Calculated properties

Ti2MoAlN2 (space group Imm2) | HSE06 hybrid DFT | incompressibility 208 GPa
trigonal K2PbSnP2 (space group P3m1, trigonal) | PET-OMat-S (machine-learned potential) | incompressibility 23 GPa
cubic CaLaAuZn (space group F-43m, cubic) | SOGGA | incompressibility 60 GPa
tetragonal LiZn2GaS4 (space group I-42m, tetragonal) | optB88-vdW | incompressibility 59 GPa
TiPdCuAu (space group I-4m2) | SevenNet-0 (machine-learned potential) | incompressibility 172 GPa
orthorhombic Ga3AlAs2Bi2 (space group Pmm2, orthorhombic) | PET-OMat-S (machine-learned potential) | incompressibility 45 GPa
Cd3Mg2S4Te (space group R3m) | PET-MAD-S 1.6 (machine-learned potential) | incompressibility 53 GPa
triclinic Cu2InAlSe3S (space group P1, triclinic) | HISS | incompressibility 68 GPa